[r2SCAN-D4//ωB97X-D3(BJ)] AlH(NH2) + H channel of gas-phase AlH2(NH2) dissociation (remark: not checked against measurements): D_0 = 3.47 eV
[ωB97M-V//ωB97X-D3(BJ)] gas-phase dissociation InMeBr⁺ → InBr⁺ + CH3 (remark: not checked against measurements): dissociation energy at 0 K = 3.03 eV
[HSE06 hybrid DFT] HfO2 [Pca21], interstitial Cr (remark: a lower state may be missing; a further charge may be stable; this method missed its lab check): q_min (lowest stable charge state) = 0.00 e
[DD-r2SCAN] β-gallia, pair made of a Ga-site vacancy and Sn at the Ga position, most favourable atomic arrangement for each defect charge (remark: not checked against measurements): lowest eigenvalue of the elastic dipole tensor in charge state -2, with the Fermi level at the VBM (positive for lattice expansion) = -0.4 eV, middle eigenvalue of the elastic dipole tensor, charge state -2, EF at the valence band maximum (positive for lattice expansion) = 7.7 eV, highest principal component of the elastic dipole tensor, P_max (charge state -2, Fermi level at the valence band maximum, positive for expansion of the host) = 18.1 eV